MnNi6Zn (P-6m2, no. 187), under uniaxial strain of -1.2% in the [1-100] direction by DFT-r2SCAN (remark: doubtful) -> strain energy 1.180 meV/atom
Sc5InN6 (P4/mmm), -3% biaxial strain in the (001) plane by DFT-r2SCAN -> strain energy 32.78 meV/atom, half-trace of the in-plane stress tensor (compression negative) -15.82 GPa
Cr4Mo3 (C2/m, no. 12), +1.5% (001) biaxial strain by PET-OMat-S (machine-learned potential) -> strain energy 7.431 meV/atom, half-trace of the in-plane stress tensor (compression negative) 5.787 GPa
BeZnTe2 (P-4m2, no. 115), -0.75% (001) biaxial strain by DFT-PBEsol -> strain energy 0.806 meV/atom, half-trace of the in-plane stress tensor (compression negative) -0.650 GPa